DFT results

Q: What does DFT (PBEsol) give for Nb2Ir2In(101) surface (#127) (film 9.6 angstroms in thickness)?
A: The γ_surf is 2.38 J m⁻².

Q: What does HSEsol give for C substituting for N (site 2 of 4) in ZrTi2N3 (#164) (1-in-24 replacement)?
A: The D(E) averaged from about 0.4 eV below to about 0.4 eV above EF is 0.303 states/eV per atom.

Task: estimate the r2SCAN+rVV10 result for Fr2NiCl6(110) surface (#225) (film 10.9 angstroms in thickness).
Answer: electron affinity (EA) 6.14 eV

Task: estimate the BLYP result for a neutral Ta vacancy in Ta2O5 (#63) (calculated in a cell of 42 atoms) (remark: doubtful: the moment doesn't fit the electron count, so bands are partly filled on this k-mesh).
Answer: total magnetization of the cell 1.996 μ_B and maximum local spin moment 0.520 μ_B

Q: What does r2SCAN meta-GGA give for Sc2Zr2Ag(110) surface (#139) (film 4.5 angstroms in thickness)?
A: The calculated bandgap energy is 0.00 eV.

Q: What does PBEsol+DMFT give for TiZn6 (#166)?
A: The largest paramagnetic-state d-shell local moment at long times is 0.327 μ_B, the maximum equal-time d-shell moment is 1.817 μ_B and the mass enhancement m*/m is 1.191.

Q: What does r2SCAN meta-GGA give for Sb2SnTe4Se (#1)?
A: The calculated bandgap energy is 0.82 eV.

Q: What does vdW-DF3-opt2 give for Pt5Au4 (#139)?
A: The D(E) averaged from about 0.2 eV below to about 0.2 eV above EF is 0.780 states/eV per atom.